DFT results

According to PBEsol, molybdenum trioxide (P4/nmm) has a transverse sound velocity vt of the polycrystalline aggregate of 4.240 km/s and a Debye temperature from elastic constants of 580.6 K. In the lab, MoO3 (Pnma) shows a Debye temperature of 340 K (calorimetric, specific heat).

According to PBEsol, Cu2Ni3Co (P4mm) has a transverse sound velocity vt of the polycrystalline aggregate of 3.088 km/s and a Debye temperature from elastic constants of 467.1 K.

At the SevenNet-l3i5 (machine-learned potential) level, La2Ir2RuNi (C2/m) shows a transverse sound velocity vt of the polycrystalline aggregate of 1.586 km/s and a Debye temperature from elastic constants of 201.2 K.

At the PBEsol level, ZnHgBe2S4 (Cm) shows a transverse sound velocity vt of the polycrystalline aggregate of 2.717 km/s and a Debye temperature from elastic constants of 345.5 K.

According to r2SCAN, BaSrCu2Ge6 (Amm2) has a transverse sound velocity vt of the polycrystalline aggregate of 2.439 km/s and a Debye temperature from elastic constants of 294.8 K.

According to SevenNet-0 (machine-learned potential), CrWCo10 (Cm) has a transverse sound velocity vt of the polycrystalline aggregate of 2.399 km/s and a Debye temperature from elastic constants of 359.0 K.

According to PET-OMAD-S (machine-learned potential), Zn3Ru6VNb2 (Immm) has a transverse sound velocity vt of the polycrystalline aggregate of 2.967 km/s and a Debye temperature from elastic constants of 412.1 K.

At the PET-OMat-S+D3(BJ) (machine-learned potential) level, Al3Zn2MgSb3Te3 (Cm) shows a transverse sound velocity vt of the polycrystalline aggregate of 2.243 km/s and a Debye temperature from elastic constants of 241.4 K.

At the SevenNet-0 (machine-learned potential) level, Mn6GdCe2Si6 (Fmmm) shows a transverse sound velocity vt of the polycrystalline aggregate of 2.644 km/s and a Debye temperature from elastic constants of 350.2 K.

According to MACE-MPA-0+D3(BJ) (machine-learned potential), HgZn5Te6 (P31m) has a transverse sound velocity vt of the polycrystalline aggregate of 1.751 km/s and a Debye temperature from elastic constants of 189.0 K.

At the MACE-MPA-0 (machine-learned potential) level, Ir4As4TeSe3 (R3) shows a transverse sound velocity vt of the polycrystalline aggregate of 2.905 km/s and a Debye temperature from elastic constants of 362.6 K.

At the PET-OMAD-S+D3(BJ) (machine-learned potential) level, BiSn2SbSeS4 (Cm) shows a transverse sound velocity vt of the polycrystalline aggregate of 1.842 km/s and a Debye temperature from elastic constants of 211.7 K.

At the PET-OMAD-S (machine-learned potential) level, Pt4Te3Se5 (Pm) shows a transverse sound velocity vt of the polycrystalline aggregate of 1.704 km/s and a Debye temperature from elastic constants of 204.5 K.

At the PET-OMat-S (machine-learned potential) level, Ni3CoPt2 (Pm) shows a transverse sound velocity vt of the polycrystalline aggregate of 2.527 km/s and a Debye temperature from elastic constants of 361.6 K.

At the PBEsol level, Ga2CuAgTe3Se (P1) shows a transverse sound velocity vt of the polycrystalline aggregate of 1.933 km/s and a Debye temperature from elastic constants of 215.3 K.

At the MACE-MPA-0 (machine-learned potential) level, AlPtW4MoTi (Pm) shows a transverse sound velocity vt of the polycrystalline aggregate of 2.775 km/s and a Debye temperature from elastic constants of 369.7 K.